compound	symmetry	system	theory	remark	energy difference ΔE with respect to the unstrained lattice [meV atom⁻¹]	shear stress [GPa]
In3AlS6	Cm, #8	+3.6% shear strain between [100] and [010]	LDA	doubtful: the cells may differ in a second way, such as a distortion that only some of them made, so their differences needn't come from the stated change	1.314	0.939